First-principles data

an O vacancy near the interface of amorphous HfO2 on monolayer WS2, 6.1 Å into the amorphous HfO2 from interface 1, at a site bonded to 3 Hf by HISS (remark: one site in one model; shallow levels aren't counted; includes a wider rearrangement of the stack; a lower structure may be missing) => equilibrium defect charge for any Fermi-level position within the band gap of monolayer WS2 2 e